Simulation summary

Q: What does PBE0-D3(BJ)/SMD//B3LYP-D4 with no outer waters and a literature proton hydration energy give for the aqueous half-reaction [Cu(C3H6NO3)(H2O)4]⁺ + e⁻ ⇌ [Cu(C3H6NO3)(H2O)2] + 2 H2O (ligand, in any protonation state: L-serinate) (remark: the same calculation in ωB97M-V/SMD missed its lab check; the method's mean absolute error on like measurements is 0.38 V; a structure keeps a stray imaginary mode)?
A: The E° vs SHE is 0.02 V.

Q: What does PBE0-D3(BJ)/SMD//B3LYP-D4 with no outer waters and a literature proton hydration energy give for the aqueous half-reaction [FeF(H2O)5]²⁺ + e⁻ ⇌ [FeF(H2O)5]⁺ (remark: the same calculation in ωB97M-V/SMD missed its lab check; the method's mean absolute error on like measurements is 0.38 V)?
A: The E° vs SHE is 1.09 V.

Task: estimate the ωB97M-V/SMD//B3LYP-D4 with no outer waters and a literature proton hydration energy result for the aqueous half-reaction [Mn(OH)2(H2O)4]⁺ + e⁻ ⇌ [Mn(OH)2(H2O)3] + H2O (remark: this method missed its lab check; the method's mean absolute error on like measurements is 0.49 V).
Answer: E° vs SHE 0.55 V

Task: estimate the PBE0-D3(BJ)/SMD//B3LYP-D4 with 12 explicit outer waters result for the aqueous half-reaction [Cu(C6H4NO2)(H2O)4]⁺ + e⁻ ⇌ [Cu(C6H4NO2)(H2O)] + 3 H2O (ligand, in any protonation state: picolinate) (remark: the method's mean absolute error on like measurements is 0.19 V).
Answer: E° vs SHE 0.16 V

Task: estimate the ωB97M-V/C-PCM//B3LYP-D4 with no outer waters and a literature proton hydration energy result for the aqueous half-reaction [VO2(H2O)4]⁺ + e⁻ ⇌ [VO(OH)2(H2O)2] + H2O (remark: the same calculation in ωB97M-V/SMD missed its lab check).
Answer: E° vs SHE 1.20 V

Task: estimate the ωB97M-V/C-PCM//B3LYP-D4 with no outer waters result for the aqueous half-reaction [Sn(OH)2(H2O)4]²⁺ + 2 H⁺ + 2 e⁻ ⇌ [Sn(H2O)5]²⁺ + H2O (remark: the same calculation in ωB97M-V/SMD missed its lab check).
Answer: E° vs SHE 0.58 V

Q: What does LC-ωPBE-D3(BJ)/SMD//B3LYP-D4 with no outer waters and a literature proton hydration energy give for the aqueous half-reaction [Fe(C2H7NO)(H2O)5]³⁺ + e⁻ ⇌ [Fe(C2H7NO)(H2O)4]²⁺ + H2O (ligand, in any protonation state: ethanolamine) (remark: the same calculation in ωB97M-V/SMD missed its lab check; the method's mean absolute error on like measurements is 0.44 V)?
A: The E° vs SHE is 1.51 V.

Q: What does DLPNO-CCSD(T)/CBS//B3LYP-D4 plus ωB97M-V/SMD solvation with no outer waters and a literature proton hydration energy give for the aqueous half-reaction [SnCl2(OH)2(H2O)2] + 2 e⁻ ⇌ [SnCl2(OH)2]²⁻ + 2 H2O (remark: the same calculation in ωB97M-V/SMD missed its lab check; the method's mean absolute error on like measurements is 0.29 V)?
A: The E° vs SHE is -0.20 V.

Q: What does r²SCAN-D4/SMD//B3LYP-D4 with 12 explicit outer waters give for the aqueous half-reaction [Cu(C4H4NO2)(H2O)4]⁺ + e⁻ ⇌ [Cu(C4H4NO2)(H2O)] + 3 H2O (ligand, in any protonation state: succinimidate) (remark: the method's mean absolute error on like measurements is 0.30 V)?
A: The E° vs SHE is 0.19 V.

Q: What does ωB97M-V/SMD//B3LYP-D4 with no outer waters and a literature proton hydration energy give for the aqueous half-reaction [SnF2(OH)2(H2O)2] + 2 e⁻ ⇌ [SnF2(OH)2]²⁻ + 2 H2O (remark: this method missed its lab check; the method's mean absolute error on like measurements is 0.49 V)?
A: The E° vs SHE is -0.33 V.

Task: estimate the r²SCAN-D4/SMD//B3LYP-D4 with 12 explicit outer waters result for the aqueous-phase cathodic half-reaction [VOCl(OH)(H2O)3]⁺ + H⁺ + e⁻ → [VOCl(H2O)4]⁺ (remark: the method's mean absolute error on like measurements is 0.30 V).
Answer: E° vs SHE 0.77 V

Q: What does DLPNO-CCSD(T)/CBS//B3LYP-D4 plus ωB97M-V/SMD solvation with no outer waters give for the aqueous half-reaction [PtCl2(OH)2(H2O)2] + 2 H⁺ + 2 e⁻ ⇌ [PtCl2(H2O)2] + 2 H2O (remark: the same calculation in ωB97M-V/SMD missed its lab check; the method's mean absolute error on like measurements is 0.29 V)?
A: The E° vs SHE is 1.21 V.

Task: estimate the ωB97M-V/C-PCM//B3LYP-D4 with no outer waters and a literature proton hydration energy result for the aqueous half-reaction [Au(OH)(H2O)3]²⁺ + 2 e⁻ ⇌ [Au(OH)(H2O)] + 2 H2O (remark: the same calculation in ωB97M-V/SMD missed its lab check).
Answer: E° vs SHE 2.16 V

Task: estimate the r²SCAN-D4/SMD//B3LYP-D4 with 12 explicit outer waters result for the aqueous half-reaction [Cr(OH)3(H2O)3] + H⁺ + e⁻ ⇌ [Cr(OH)2(H2O)2] + 2 H2O (remark: the method's mean absolute error on like measurements is 0.30 V).
Answer: E° vs SHE -0.95 V

Task: estimate the ωB97M-V/C-PCM//B3LYP-D4 with no outer waters and a literature proton hydration energy result for the aqueous half-reaction [Cu(C4H4O6)(H2O)3] + e⁻ ⇌ [Cu(C4H4O6)(H2O)2]⁻ + H2O (ligand, in any protonation state: L-tartrate) (remark: the same calculation in ωB97M-V/SMD missed its lab check).
Answer: E° vs SHE 0.19 V

Task: estimate the PBE0-D3(BJ)/SMD//B3LYP-D4 with 12 explicit outer waters result for the aqueous half-reaction [MoCl4(H2O)2] + e⁻ ⇌ [MoCl4(H2O)2]⁻ (remark: the method's mean absolute error on like measurements is 0.19 V).
Answer: E° vs SHE 0.66 V

Task: estimate the PBE0-D3(BJ)/SMD//B3LYP-D4 with 12 explicit outer waters result for the aqueous half-reaction [MoOF4(H2O)]⁻ + e⁻ ⇌ [MoF4(OH)2]²⁻ (remark: the method's mean absolute error on like measurements is 0.19 V).
Answer: E° vs SHE -0.63 V

Q: What does PBE0-D3(BJ)/SMD//B3LYP-D4 with no outer waters and a literature proton hydration energy give for the aqueous half-reaction [SnF4(H2O)2] + 2 e⁻ ⇌ [SnF4]²⁻ + 2 H2O (remark: the same calculation in ωB97M-V/SMD missed its lab check; the method's mean absolute error on like measurements is 0.38 V)?
A: The E° vs SHE is -0.19 V.

Task: estimate the r²SCAN-D4/SMD//B3LYP-D4 with 12 explicit outer waters result for the aqueous half-reaction [MoOCl2(OH)2(H2O)]⁻ + H⁺ + e⁻ ⇌ [MoCl2(OH)3(H2O)]⁻ (remark: the method's mean absolute error on like measurements is 0.30 V).
Answer: E° vs SHE -0.22 V

Q: What does LC-ωPBE-D3(BJ)/SMD//B3LYP-D4 with no outer waters and a literature proton hydration energy give for the aqueous half-reaction [Cu(C2H7NO)(H2O)4]²⁺ + e⁻ ⇌ [Cu(C2H7NO)(H2O)2]⁺ + 2 H2O (ligand, in any protonation state: ethanolamine) (remark: the same calculation in ωB97M-V/SMD missed its lab check; the method's mean absolute error on like measurements is 0.44 V)?
A: The E° vs SHE is 0.55 V.

Q: What does LC-ωPBE-D3(BJ)/SMD//B3LYP-D4 with no outer waters and a literature proton hydration energy give for the aqueous half-reaction [VOF4(H2O)]⁻ + e⁻ ⇌ [VOF4]²⁻ + H2O (remark: the same calculation in ωB97M-V/SMD missed its lab check; the method's mean absolute error on like measurements is 0.44 V)?
A: The E° vs SHE is 0.69 V.

Q: What does ωB97M-V/SMD//B3LYP-D4 with 12 explicit outer waters give for the aqueous half-reaction [MoO2(OH)2(H2O)] + e⁻ ⇌ [MoO(OH)4]⁻ (remark: the method's mean absolute error on like measurements is 0.19 V)?
A: The E° vs SHE is 0.14 V.

Q: What does r²SCAN-D4/SMD//B3LYP-D4 with no outer waters give for the electrochemical reduction of [PtCl3(OH)2(H2O)]⁻(aq) to [PtCl3(H2O)]⁻(aq) + 2 H2O by 2 e⁻ and 2 H⁺ (remark: the same calculation in ωB97M-V/SMD missed its lab check; the method's mean absolute error on like measurements is 0.26 V; a species may have a lower form)?
A: The E° vs SHE is 0.93 V.

Task: estimate the ωB97M-V/SMD//B3LYP-D4 with no outer waters and a literature proton hydration energy result for the aqueous half-reaction [RuF6]²⁻ + e⁻ ⇌ [RuF6]³⁻ (remark: this method missed its lab check; the method's mean absolute error on like measurements is 0.49 V).
Answer: E° vs SHE -0.12 V